Computed values

GGA-PBEsol gives the (0001) surface of ilmenite-type MgGeO3 (space group R-3) (18.6 Å film) (remark: doubtful: it includes the strain energy of another functional's geometry) a surface energy per unit area of 1.0 J/m².
PET-OMat-S (machine-learned potential) predicts that the (100) surface of Sc₂Ni₂Sn (space group P4/mbm) (thickness t = 10.5 Å) has a surface energy per unit area of 1.3 J/m².
GGA-PBE gives the (110) surface of chalcopyrite copper gallium diselenide (thickness t = 6.0 Å) a surface energy per unit area of 0.3 J/m².
PET-OMAD-S (machine-learned potential) predicts that the (0001) surface of D019 Ti₃Ga (space group P6₃/mmc) (thickness t = 20.7 Å) has a surface energy per unit area of 1.9 J/m².
BLYP predicts that the (001) surface of B20 manganese monosilicide (space group P2₁3) (thickness t = 8.9 Å) (remark: doubtful: it includes the strain energy of another functional's geometry) has a surface energy per unit area of 1.4 J/m².
r2SCAN+rVV10 predicts that the (001) surface of TaW2Mo (space group C2/c) (9.0 Å film) (remark: doubtful: it includes the strain energy of another functional's geometry) has a surface energy per unit area of 3.5 J/m².
PET-OMat-S (machine-learned potential) predicts that the (110) surface of Pb₃S₂Se (space group I4/mmm) (thickness t = 6.0 Å) has a surface energy per unit area of 0.1 J/m².
GGA-PBEsol predicts that the (112̄0) surface of Al₃P₂As (space group P3m1) (thickness t = 3.9 Å) has a surface energy per unit area of 0.8 J/m².
GGA-PBEsol gives the (10-10) surface of Li5Mg (space group P-62m) (18.3 Å film) a surface energy per unit area of 0.5 J/m².
MACE-MPA-0 (machine-learned potential) predicts that the (101̄0) surface of MnNbC₂ (space group P6₃/mmc) (thickness t = 4.9 Å) has a surface energy per unit area of 1.6 J/m².
GGA-PBEsol gives the (001) surface of MnFe₂ (space group Fmmm) (thickness t = 11.9 Å) a surface energy per unit area of 2.9 J/m².
GGA-PBE predicts that the (11-20) surface of w-BN (space group P63mc) (5.1 Å film) has a surface energy per unit area of 2.1 J/m².
PET-OMat-S (machine-learned potential) predicts that the (101̄0) surface of dimolybdenum nitride (space group P6₃/mmc) (thickness t = 7.5 Å) has a surface energy per unit area of 2.4 J/m².
SevenNet-l3i5 (machine-learned potential) predicts that the (010) surface of PtNiGe₂ (space group P2₁/m) (thickness t = 5.5 Å) has a surface energy per unit area of 1.0 J/m².
GGA-PBE gives the (112̄0) surface of ordered AlAs₀.₅Sb₀.₅ (space group P3m1) (thickness t = 8.4 Å) (remark: doubtful: it includes the strain energy of another functional's geometry) a surface energy per unit area of 0.5 J/m².
r2SCAN+SOC gives the (010) surface of ordered Ta₀.₅Nb₀.₅As₀.₅P₀.₅ (space group Imm2) (thickness t = 10.2 Å) (remark: doubtful: it includes the strain energy of another functional's geometry) a surface energy per unit area of 2.7 J/m².
r2SCAN meta-GGA predicts that the (001) surface of LaGa₂ (space group Imma) (thickness t = 4.2 Å) has a surface energy per unit area of 1.2 J/m².
PET-OMAD-S (machine-learned potential) predicts that the (110) surface of B3 beryllium telluride (thickness t = 5.9 Å) has a surface energy per unit area of 0.5 J/m².
GGA-PBEsol gives the (110) surface of face-centered cubic palladium (thickness t = 4.2 Å) (remark: doubtful: it includes the strain energy of another functional's geometry) a surface energy per unit area of 2.0 J/m². In the lab, Pd (fcc, Fm-3m) shows a mean surface energy of 2.1 J/m².
GGA-PBEsol predicts that the (100) surface of CoNiSi₄ (space group Pmmn) (thickness t = 5.7 Å) has a surface energy per unit area of 1.9 J/m².
revPBE gives the (11-20) surface of Li4NCl (space group R-3m) (3.6 Å film) a surface energy per unit area of 0.4 J/m².
PET-MAD-S 1.6 (machine-learned potential) predicts that the (110) surface of PtCuAl₄ (space group Cmme) (thickness t = 4.4 Å) has a surface energy per unit area of 1.3 J/m².
vdW-DF gives the (110) surface of WGeSi (space group I4mm) (thickness t = 9.2 Å) (remark: doubtful: it includes the strain energy of another functional's geometry) a surface energy per unit area of 1.7 J/m².
PET-OMat-S (machine-learned potential) predicts that the (010) surface of ordered Mg₀.₂₅Zn₀.₇₅O (space group Amm2) (thickness t = 4.0 Å) has a surface energy per unit area of 2.5 J/m².